{"formula": "tetragonal rutile SnO₂", "case": "Ga substituting for Sn", "xc": "DD-RSH-CAM", "remark": "the carriers may be the host's own; a charge may not be stable; the host's gap may be too wide; this method missed its lab check", "donor level (1+/0) above Ev [eV]": 1.62, "donor ionization energy (1+/0) [eV]": 2.53}
{"formula": "amorphous In-Ga-Zn oxide (In:Ga:Zn = 5:1:6)", "case": "O atom (bonded to 2 In and 1 Ga; 1.80 Å from the defect) at interstitial H (charge +1; as a hydroxyl; nearest metals Ga at 2.4 Å, In at 2.6 Å, Zn at 2.9 Å, In at 3.1 Å and In at 3.2 Å)", "xc": "r2SCAN", "remark": "not checked against measurements; a learned potential made the glass; without the cell's charged background, about 0.2 eV higher per unit of positive charge; with the core hole its sign may differ", "initial-state O 1s core-level shift (CLS) from the mean O binding energy in the defect-free film [eV]": 0.04, "initial-state O 1s core-level binding energy shift relative to the same atom in the defect-free structure [eV]": -0.03}
{"formula": "zircon-type HfSiO₄", "case": "Ti-vacancy pair (Ti(Hf)–v(O)), charge +1, spin 1/2, about Cs symmetry, nucleus: O with 1 Si at 1.65 Å, 1 Hf at 2.19 Å and 1 Ti at 2.19 Å, 2.19 Å from the atom with the most spin", "xc": "PBEsol on HSE06 geometries", "remark": "the sign means little, as η is near 1", "oxygen-17 quadrupole coupling constant (QCC) [MHz]": 3.40}
{"formula": "In-Ga-O in the amorphous phase (In:Ga at. ratio 2:1)", "case": "O atom (bonded to 1 In and 2 Ga; 3.44 Å from the defect) at interstitial H (charge +1; as a hydroxyl; nearest metals In at 2.6 Å, In at 2.8 Å, In at 2.8 Å, Ga at 3.3 Å and In at 3.6 Å)", "xc": "r2SCAN", "remark": "such values missed their lab check; a learned potential made the glass", "¹⁷O quadrupole coupling constant (C_Q) [MHz]": 5.67, "quadrupolar asymmetry parameter ηQ": 0.69}
{"formula": "cubic AlAs", "sg": "F-43m", "case": "fully relaxed (110)[1-10] shear deformation", "xc": "r2SCAN", "change in volume when sheared to 42% strain [%]": -7.0, "change in volume when sheared to 45.5% strain [%]": -8.3, "change in volume when sheared to 49% strain [%]": -9.7, "change in volume when sheared to 52.5% strain [%]": -11.1}
{"formula": "amorphous SiO₂ bearing 2.1 trimethylsiloxy groups and 2.1 OH groups per nm²", "case": "etch step (*O)3Si(OH) + HF(g) + HF(g) → (*O)2SiF(OH) + *OH + HF(g) (HF breaking the Si-O back bond, with a second HF as the proton's relay), reaction site: Si, initial bonds to O: 1.60, 1.61, 1.62 and 1.65 Å, bond broken: 1.60 Å, cell area: 1.45 nm²", "xc": "r²SCAN+rVV10", "remark": "this method missed its lab check on barriers; a higher saddle may lie on the way; one patch of a glass that a learned potential made; one site of one small amorphous model", "reaction barrier measured from the adsorbed initial state [eV]": 1.43, "energy of the transition state with respect to the infinitely separated reactants [eV]": 0.26, "reverse barrier height measured from the adsorbed product state [eV]": 0.32}
{"formula": "Cl-adsorbed Ta(110) (θ = 19.6 Cl/nm², initially adsorbate-free surface)", "case": "0.92 nm² supercell", "xc": "rev-vdW-DF2//r²SCAN+rVV10", "remark": "a rebuilt layer, which a real surface needn't reach; r2SCAN+rVV10 missed its lab check on level shifts", "WF [eV]": 5.05, "change in work function from the unmodified surface [eV]": 0.12}
{"formula": "ALD surface step Si₂H₆* + F* → SiH₃SiH₂* + HF* on Mo(321) with 10.8 nm⁻² of preadsorbed F", "case": "supercell area of 1.11 nm²", "xc": "rev-vdW-DF2", "remark": "not checked against measurements; an adsorbate has partly split; an adsorbed state may be short-lived; it may split as it lands", "ΔE of reaction with adsorbates at infinite separation [eV]": 0.73}
{"formula": "a-In–Ga–Zn–O with cation ratio In:Ga:Zn = 2:3:1", "case": "O atom (bonded to 2 In and 1 Ga at 1.82 to 2.23 Å), sample 7, generated by quenching, no defect introduced", "xc": "LAK on r²SCAN geometries", "remark": "such values missed their lab check; a learned potential made the glass", "¹⁷O quadrupole coupling constant (C_Q) [MHz]": -2.98}
{"formula": "initially bare GaAs(110), after adsorbing 3.0 H per nm²", "case": "reaction H(g) → H(surface), 1.35 nm² cell", "xc": "r²SCAN+rVV10", "remark": "this method missed its lab check on metals", "mean ΔE_rxn from zero up to this coverage [eV]": -2.46}
{"formula": "otherwise H-passivated 3C-SiC(001)-2×1", "case": "reaction CH3* + H* → CH4(g) (recombinative desorption) at the two atoms of one dimer (Si-CH3 and Si-H), 1.52 nm² supercell", "xc": "r²SCAN+rVV10", "remark": "this method missed its lab check on barriers; a higher saddle may lie on the way; other bonds change too", "activation energy barrier (Ea) [eV]": 3.57, "activation energy of the reverse reaction starting from the adsorbed products [eV]": 0.92}
{"formula": "hydroxylated m-HfO₂(-111) (2.3 terminal OH and 2.3 μ-OH per nm²)", "case": "band of the O-H stretch of weakly hydrogen-bonded OH bonded to Hf (one mode per cell) at the reacting site after the step O-H* + RuCp2 → O-Ru(C5H5)* + CpH, 1.3 nm² surface cell", "xc": "r²SCAN+rVV10", "remark": "not checked against measurements; the product may have lower forms", "infrared intensity per cell for polarization perpendicular to the surface [km/mol]": 11}